{"formula": "a-InGaZnO4 cooled at a rate of 3 × 10¹² K/s", "case": "O atom (bonded to 2 Ga and 1 Zn; 3.30 Å from the defect) at interstitial H (charge +1; as a hydroxyl; nearest metals Zn at 2.4 Å, Zn at 2.5 Å, In at 2.6 Å, Ga at 2.9 Å and In at 3.0 Å)", "xc": "HSE06 on r2SCAN geometries", "remark": "such values missed their lab check; a learned potential made the glass; includes a lasting rearrangement of the glass", "¹⁷O quadrupole coupling constant (C_Q) [MHz]": 5.27}